With hybrid DFT (HSE06), we obtain for La4Zr4Bi3Pb (I4mm) a calculated energy band gap of 0.00 eV.
With DFT (PBEsol), we obtain for orthorhombic GeSiTi (Imm2, orthorhombic) an electronic density of states near the Fermi level (within about 0.2 eV) of 0.504 states/eV per atom, an average Fermi velocity of 5.803 10⁵ m/s, a directionally averaged bare plasma frequency of 5.968 eV and a direction-averaged ρλ of 9.405 10⁻¹⁶ Ω m².
With DFT (PBEsol), we obtain for orthorhombic CuMgNi (Imma, orthorhombic) (remark: without LO-TO splitting) an ω$_{max}$(Γ) of 338 1/cm.
Calculations on Ti2Sn (P63/mmc) (+1.5% biaxial strain in the (0001) plane) with DFT-LDA yield a calculated energy band gap of 0.00 eV.
With hybrid DFT (HSE06), we obtain for monoclinic Ag$_5$AuFr$_2$S$_4$ (C2/m, monoclinic) (remark: doubtful: it includes the strain energy of another functional's geometry) a formation energy from the elements of -0.51 eV/atom.
With rVV10, we obtain for trigonal ordered MoS$_{0.75}$Se$_{0.25}$Te (P3m1, trigonal) a C$_{44}$ of 15.32 GPa and a Poisson's ratio (Hill) of 0.252.
Calculations on rhombohedral BaCuSi$_2$ (R$\bar{3}$m, rhombohedral) with DFT (PBEsol) yield a C$_{33}$ of 110.0 GPa, a C$_{44}$ of 54.89 GPa, a directionally averaged bare plasma frequency of 4.057 eV, an ab-plane unscreened plasma frequency of 4.434 eV, an intraband plasma frequency ω$_p$ (E ∥ c) of 3.168 eV and a direction-averaged ρλ of 18.93 10⁻¹⁶ Ω m².
Calculations on tetragonal MgS$_2$SeZn$_2$ (I$\bar{4}$m2, tetragonal) (applied [110]–[001] shear of +1.5%) with DFT (PBEsol) yield a lowest optical phonon frequency at Γ (imaginary shown as negative) of 70.91 1/cm, an average κ$_L$ at 300 K of 12.03 W m-1 K-1, a κ$_{lat}$ ⊥ c at 300 K of 13.38 W m-1 K-1 and a lattice thermal conductivity (κ$_{xx}$ + κ$_{yy}$ + κ$_{zz}$)/3 at 300 K with one isotope per element of 12.41 W m-1 K-1.
With DFT (r2SCAN), we obtain for trigonal Cd$_2$MgSe$_6$Zn$_3$ (P3m1, trigonal) a lowest optical phonon frequency at Γ (imaginary shown as negative) of 24.06 1/cm, an average high-frequency dielectric constant of 6.081 and a n$_{avg}$ (long-wavelength limit, mean over directions) of 2.466.
Calculations on tetragonal SnVZr (I4/mmm, tetragonal) with PET-MAD-S 1.6 (machine-learned potential) yield a lowest optical phonon frequency at Γ (imaginary shown as negative) of 87.20 1/cm.
Calculations on monoclinic CsGd$_3$Na$_2$S$_6$ (C2/m, monoclinic) with DFT (PBEsol) yield a mass density of 4.575 g/cm³, an avg. NN distance r$_{NN}$ of 2.814 Å, a cell parameter a of 7.004 Å, a unit cell dimension b of 12.12 Å, a unit-cell edge length c of 7.574 Å and an angle β between the conventional lattice vectors a and c of 107.9 deg.
Calculations on tetragonal Ca$_3$CuSn$_2$ (P4/mmm, tetragonal) with hybrid DFT (HSE06) yield a lowest optical phonon frequency at Γ (imaginary shown as negative) of 54.90 1/cm.
Calculations on rhombohedral Sb$_2$Ta$_3$ (R$\bar{3}$m, rhombohedral) (in the Sc$_3$Sb$_2$ lattice) with DFT (PBEsol) yield an electronic density of states near the Fermi level (within about 0.2 eV) of 0.758 states/eV per atom.
With DFT (r2SCAN), we obtain for tetragonal FeNiSi$_2$Zr (I$\bar{4}$m2, tetragonal) an electronic density of states near the Fermi level (within about 0.2 eV) of 0.497 states/eV per atom.
Calculations on BaSrTe2 (R-3m) (+1.5% uniaxial strain along [11-20]) with DFT (PBEsol) (remark: without LO-TO splitting) yield an ω$_{max}$(Γ) of 132 1/cm.
Calculations on rhombohedral AlGa$_6$N$_7$ (R3m, rhombohedral) with PET-MAD-S 1.6 (machine-learned potential) yield a bulk elastic modulus of 192 GPa.